Simulation summary

Q: What does SCAN give for NiAlP [P6₃/mmc, #194]?
A: The electronic DOS in a window of about ±0.2 eV centered on the Fermi energy is 0.446 states/eV per atom.

Task: estimate the revTPSS result for SrMg6Al2 [P4/mmm].
Answer: electronic DOS in a window of about ±0.2 eV centered on the Fermi energy 0.407 states/eV per atom

Q: What does rVV10 give for 1T-NbSe₂ (applied [112̄0]–[0001] shear of +3.6%)?
A: The electronic DOS in a window of about ±0.2 eV centered on the Fermi energy is 0.648 states/eV per atom, the ⟨vF⟩ is 4.276 10⁵ m/s, the strain energy is 1.351 meV per atom and the shear stress σs is 0.527 GPa.

Q: What does DFT-LDA give for GaAlZr₄ [I422, #97]?
A: The electronic DOS in a window of about ±0.2 eV centered on the Fermi energy is 1.113 states/eV per atom.

Q: What does HSE06 hybrid DFT give for Ga₂CuRh [I4̄m2, #119]?
A: The electronic DOS in a window of about ±0.2 eV centered on the Fermi energy is 0.189 states/eV per atom, the ⟨vF⟩ is 9.848 10⁵ m/s, the isotropic shear modulus μ (Hill approximation) is 53.43 GPa, the VRH Young's modulus is 144.0 GPa, the stiffness matrix element C11 is 216.5 GPa and the stiffness matrix element C12 is 190.3 GPa.

Task: estimate the HLE17 result for Cd₃SSeTe [P3m1, #156].
Answer: electronic DOS in a window of about ±0.2 eV centered on the Fermi energy 0.148 states/eV per atom

Task: estimate the TM result for D022 Al₃V (applied [100]–[001] shear of +6.75%).
Answer: electronic DOS in a window of about ±0.2 eV centered on the Fermi energy 0.236 states/eV per atom, ⟨vF⟩ 2.005 10⁵ m/s, strain energy 23.40 meV per atom and shear stress σs 7.817 GPa

Task: estimate the r2SCAN+SOC result for Zr2MoPd [P4/mmm].
Answer: electronic DOS in a window of about ±0.2 eV centered on the Fermi energy 0.617 states/eV per atom and ⟨vF⟩ 3.997 10⁵ m/s

Q: What does rMS-RPBEl give for ZrGa2-type Al₂Ti?
A: The electronic DOS in a window of about ±0.2 eV centered on the Fermi energy is 0.421 states/eV per atom.

Q: What does HSE06 hybrid DFT give for Sn₃Si₆C [Imm2, #44] (+3% biaxial strain in (001), no Poisson relaxation)?
A: The electronic DOS in a window of about ±0.2 eV centered on the Fermi energy is 0.088 states/eV per atom, the strain energy is 21.78 meV per atom and the avg. in-plane stress (+ = tension) is 5.076 GPa.

Q: What does BLYP give for NiCoIr₂ [C2/m, #12]?
A: The electronic DOS in a window of about ±0.2 eV centered on the Fermi energy is 1.399 states/eV per atom, the ⟨vF⟩ is 3.305 10⁵ m/s, the spin polarization ratio near the Fermi energy is -14.45 % and the largest atomic spin magnetic moment is 1.563 μB.

Q: What does r2SCAN meta-GGA give for Ta2VFeCo2 [C2/m]?
A: The electronic DOS in a window of about ±0.2 eV centered on the Fermi energy is 1.110 states/eV per atom.